Within r2SCAN+rVV10, a vacuum-separated HfO$_{2}$ (001) slab containing 6 cation planes and constructed from the non-centrosymmetric orthorhombic structure (space group Pca2_1) (polar axis c, 1×2 cell, with 2 × (OH⁻ added on the positive face and H⁺ added on the negative face), doped with 1 Al for Hf and 1 F for O per 52 Å² cell, dopants in the middle layers) (remark: not checked against measurements) is found to have a closest Al···F contact distance of 1.95 angstrom and a bond-vector change averaged over bonds far from the dopants of 0.03 angstrom.